First-principles data

Task: estimate the DFT-r2SCAN result for Ga3Tl (Pmmn, No. 59).
Answer: E_form 0.07 eV/atom

Task: estimate the r²SCAN+rVV10 result for CuK2Br2Cl2 (I4/mmm, No. 139).
Answer: E_form -1.49 eV/atom

Task: estimate the DFT-r2SCAN result for Ta2TiN2 (R-3m, No. 166).
Answer: E_form -1.34 eV/atom

Q: What does r²SCAN+rVV10 give for ordered HgI0.5Br0.5 (I4mm, No. 107)?
A: The E_form is -0.39 eV/atom.